DFT results

the gas-phase reaction Sc(acac)3 + H2O → Sc(OH)(acac)2 + Hacac, acac: acetylacetonato by PBE0-D3(BJ) (remark: not checked against measurements) -> reaction enthalpy at 298 K 78.1 kJ mol⁻¹, ΔS of reaction at T = 298 K and p = 1 bar 67 J/(mol K)
gas-phase reaction CH2CHOH → CH2CO + H2 by ωB97M(2)//PBE0-D3(BJ) (remark: not checked against measurements) -> reaction enthalpy at 298 K 72.0 kJ mol⁻¹
gas-phase reaction TiCp(NMe2)3 + SiH4 → TiCpH(NMe2)2 + SiH3(NMe2) by PBE0-D3(BJ) (remark: not checked against measurements) -> reaction enthalpy at 298 K 33.1 kJ mol⁻¹, ΔS of reaction at T = 298 K and p = 1 bar 35 J/(mol K)
gas-phase reaction MoCp(CO)2(NO) → MoCp(CO)2 + NO by ωB97M-V//PBE0-D3(BJ) (remark: not checked against measurements; unsure, as CCSD(T) disagrees; a ground state's spin is unsure) -> reaction enthalpy at 298 K 303.0 kJ mol⁻¹